Computed values

gaseous IrCl, name: iridium monochloride by ωB97M-V without VV10//ωB97X-D3(BJ) => magnitude of the dipole moment 3.44 D
gaseous SiF2(NH2), name: amidodifluorosilicon by ωB97M-V without VV10//ωB97X-D3(BJ) => magnitude of the dipole moment 2.83 D
gaseous Hf(OSiH3)(CH3)2Cp by ωB97X-D3(BJ) => permanent electric dipole moment (μ) 1.68 D
gaseous Zr(NEtMe)3, name: tris(ethylmethylamido)zirconium by ωB97M-V without VV10//ωB97X-D3(BJ) => magnitude of the dipole moment 0.39 D